DFT results

Formula, Space group, Functional, Mixing energy relative to BaSrRuO4 and BaSrMoO4 in the I4mm structure [meV atom⁻¹]
Ba2Sr2MoRuO8, "Amm2, #38", LDA, -64.15